Computed values

| Compound | Symmetry | Case | Functional | Remark | Lattice thermal conductivity at 300 K (1e21 defects/cm³) [W/(m K)] |
|---|---|---|---|---|---|
| 3C-silicon carbide | F-43m | Zr on the C site (ZrC), neutral charge state, relaxed off-site Zr, interstitial-vacancy-like configuration | PBEsol (partly with r²SCAN force constants) + T-matrix and Boltzmann transport | the same calculation in r2SCAN missed its lab check; may not be converged in the phonon mesh; rough, as it's largely extrapolated to long waves; from a small supercell, whose images affect the defect strongly | 41.3 |